Mo(110), with half a layer of O in threefold hollows (2×1), reaction [C4H9S]* + Hf(NMe2)4 → NMe2* + [C4H9S]Hf(NMe2)3 (Hf(NMe2)4 = tetrakis(dimethylamido)hafnium) at a full inhibitor layer of butanethiol (bound by BuSH → C4H9S* + ½ H2; 5.0 per nm²), 1.82 nm² cell by r2SCAN+rVV10 (remark: not checked against measurements; from a constrained structure, not a true saddle) -> apparent activation energy relative to the separated reactants 2.93 eV, activation energy from the adsorbed state 3.65 eV
bare Cu(111), reaction Ru(PhEt)(Et-chd) → Ru(PhEt)* + Et-chd* (Ru(PhEt)(Et-chd) = (1-ethyl-1,4-cyclohexadiene)(ethylbenzene)ruthenium) at a full inhibitor layer of aniline (bound by aniline → C6H6N* + ½ H2; 5.4 per nm²), 1.48 nm² cell by optB88-vdW//r2SCAN+rVV10 (remark: not checked against measurements; a surface atom is drawn up, over an unknown barrier; from a constrained structure, not a true saddle) -> apparent activation energy relative to the separated reactants 2.63 eV, activation energy from the adsorbed state 3.55 eV, change in transition-state energy on inhibition, inhibited minus uninhibited, most favourable site on each surface 2.81 eV
bare tungsten(110), reaction [C6H5N]H* + Hf(NEtMe)4 → [C6H5N]Hf(NEtMe)3* + HNEtMe (Hf(NEtMe)4 = tetrakis(ethylmethylamido)hafnium) at a full inhibitor layer of aniline (bound by aniline → C6H6N* + ½ H2; 2.7 per nm²), A = 1.48 nm² per cell by r2SCAN+rVV10 (remark: not checked against measurements) -> apparent activation energy relative to the separated reactants -0.20 eV, activation energy from the adsorbed state 0.84 eV, ΔE_rxn (separated reactants → adsorbed products) -0.41 eV, ΔE_rxn (separated reactants → separated products) -0.47 eV
OH-terminated amorphous HfO2 (6.7 OH nm⁻²), reaction O-[C4H12NSi]* + Hf(OiPr)4 → O-Hf(OiPr)3* + [C4H12NSi]OiPr (Hf(OiPr)4 = tetraisopropoxohafnium) at a full inhibitor layer of bis(dimethylamino)dimethylsilane (bound by SiMe2(NMe2)2 + H* → SiC4H12N* + C2H7N; 1.7 per nm²), less one molecule per cell,, A = 1.19 nm² per cell by HSE06-D3(BJ)//r2SCAN+rVV10 (remark: not checked against measurements; one patch of a glass that a learned potential made) -> apparent activation energy relative to the separated reactants -0.37 eV, ΔE_rxn (separated reactants → adsorbed products) -1.27 eV, ΔE_rxn (separated reactants → separated products) -0.25 eV
OH-terminated amorphous SiO2 (4.1 OH nm⁻²), reaction O-H* + RuCpEt(CO)2 → O-RuEt(CO)2* + CpH (RuCpEt(CO)2 = dicarbonyl(cyclopentadienyl)(ethyl)ruthenium) at a full inhibitor layer of acetic acid (bound by AcOH + OH* → C2H3O2* + H2O; 3.4 per nm²), A = 1.45 nm² per cell by optB88-vdW//r2SCAN+rVV10 (remark: not checked against measurements; one patch of a glass that a learned potential made; the slab has a lower form) -> apparent activation energy relative to the separated reactants 1.52 eV, activation energy from the adsorbed state 2.47 eV, change in transition-state energy on inhibition, inhibited minus uninhibited, most favourable site on each surface 1.39 eV, ΔE_rxn (separated reactants → adsorbed products) 0.44 eV, ΔE_rxn (separated reactants → separated products) 0.68 eV
bare cobalt(0001), reaction C2H5O* + H2O → EtOH + OH* at a full inhibitor layer of ethanol (bound by EtOH → C2H5O* + ½ H2; 5.4 per nm²), A = 1.47 nm² per cell by optB88-vdW//r2SCAN+rVV10 (remark: r2SCAN+rVV10 missed its lab check on layers' densities and losses; the top comes before the co-reactant splits) -> apparent activation energy relative to the separated reactants 0.21 eV
hydroxyl-covered hexagonal La2O3(0001) (OH coverage 10.0 nm⁻²), reaction [C6H5N]H* + Hf(NMe2)4 → [C6H5N]Hf(NMe2)3* + HNMe2 (Hf(NMe2)4 = tetrakis(dimethylamido)hafnium) at a full inhibitor layer of aniline (bound by aniline + OH* → C6H6N* + H2O; 3.3 per nm²), less one molecule per cell,, A = 1.20 nm² per cell by r2SCAN+rVV10 (remark: not checked against measurements; the slab has a lower form; the surface has many forms, and lower ones may exist) -> apparent activation energy relative to the separated reactants 0.28 eV, activation energy from the adsorbed state 1.20 eV, ΔE_rxn (separated reactants → adsorbed products) -0.11 eV, ΔE_rxn (separated reactants → separated products) -0.11 eV
OH-terminated amorphous Al2O3 (7.2 OH nm⁻²), reaction O-[C3H9Si]* + WF6 → O-WF5* + [C3H9Si]F at a full inhibitor layer of (dimethylamino)trimethylsilane (bound by SiMe3(NMe2) + H* → SiC3H9* + C2H7N; 2.7 per nm²), A = 1.11 nm² per cell by rev-vdW-DF2//r2SCAN+rVV10 (remark: not checked against measurements; one patch of a glass that a learned potential made; the slab has a lower form) -> apparent activation energy relative to the separated reactants 0.84 eV, activation energy from the adsorbed state 1.05 eV, ΔE_rxn (separated reactants → adsorbed products) -1.53 eV, ΔE_rxn (separated reactants → separated products) -0.96 eV
bare Ru(0001), reaction Ru(acac)2(CO)2 → Ru(acac)2(CO)* + CO* (Ru(acac)2(CO)2 = bis(acetylacetonato)dicarbonylruthenium) at a full inhibitor layer of acetylacetone (enol) (bound by Hacac → C5H7O2* + ½ H2; 2.5 per nm²), less one molecule per cell,, 1.57 nm² cell by optB88-vdW//r2SCAN+rVV10 (remark: not checked against measurements) -> apparent activation energy relative to the separated reactants -1.02 eV, activation energy from the adsorbed state 0.42 eV, change in transition-state energy on inhibition, inhibited minus uninhibited, most favourable site on each surface 1.85 eV, ΔE_rxn (separated reactants → adsorbed products) -1.17 eV
amorphous Si3N4 with 4.3 NH2 and 4.3 NH per nm², reaction N-H* + HfCl4 → N-HfCl3* + HCl at a full inhibitor layer of (3-aminopropyl)triethoxysilane (bound by APTES → SiC9H22NO3* + H*; 1.7 per nm²), less one molecule per cell,, 1.16 nm² cell by ωB97M-V//r2SCAN+rVV10 (remark: not checked against measurements; an unconfirmed saddle; its edge-sharing tetrahedra may be unusually reactive; one patch of a glass that a learned potential made; the slab has a lower form) -> apparent activation energy relative to the separated reactants -1.85 eV, activation energy from the adsorbed state 0.75 eV, change in transition-state energy on inhibition, inhibited minus uninhibited, most favourable site on each surface -0.52 eV
bare Rh(111), reaction [C4H9S]* + Hf(NMe2)4 → NMe2* + [C4H9S]Hf(NMe2)3 (Hf(NMe2)4 = tetrakis(dimethylamido)hafnium) at a full inhibitor layer of butanethiol (bound by BuSH → C4H9S* + ½ H2; 7.0 per nm²), 0.99 nm² cell by r2SCAN+rVV10 (remark: not checked against measurements; a surface atom is drawn up, over an unknown barrier; an inhibitor lifts off the surface, over an unknown barrier; from a constrained structure, not a true saddle; r2SCAN+rVV10's magnetism here may be an artefact) -> apparent activation energy relative to the separated reactants 3.30 eV, activation energy from the adsorbed state 3.83 eV
pristine (100) surface of TiN, reaction Mn(iPr-amd)2 → Mn(iPr-amd)* + iPr-amd* (Mn(iPr-amd)2 = bis(N,N'-diisopropylacetamidinato)manganese) at a full inhibitor layer of aniline (bound by aniline → C6H6N* + ½ H2; 4.5 per nm²), less one molecule per cell,, A = 1.78 nm² per cell by r2SCAN+rVV10 (remark: not checked against measurements; a surface atom is drawn up, over an unknown barrier; the top may be a constrained point on the way into the layer) -> apparent activation energy relative to the separated reactants 3.60 eV, change in transition-state energy on inhibition, inhibited minus uninhibited, most favourable site on each surface 5.08 eV